Calculated properties

Crystal & Case & Method & Calculated smallest direct gap [eV] \\
\hline
Bi3SbSe6 & sheet, -1% uniaxial strain in its plane, at right angles to a shortest lattice vector & PBE0@PBE & 2.142 \\